Computed values

NiPt₆Ru (space group P4/mmm, #123) / SevenNet-0 (machine-learned potential) / atomic volume: 15 Å3/atom
ordered Li₃As₀.₅P₀.₅ (space group P-6m2, #187) / r²SCAN / atomic volume: 15 Å3/atom